Computed values

Calculations on C4 Ta1 Ti2 W1 (space group No. 156) with PET-OMat-S (machine-learned potential) (remark: doubtful: the cell is unstable against strain in DFT) yield a C44 of 16.00 GPa and a Poisson's ratio from the Hill-averaged bulk and shear moduli of 0.365.